DFT results

GeSi5 (space group #55) / HSE06 hybrid DFT / theoretical minimum direct band gap 1.45 eV / theoretical E_g^SOC 1.43 eV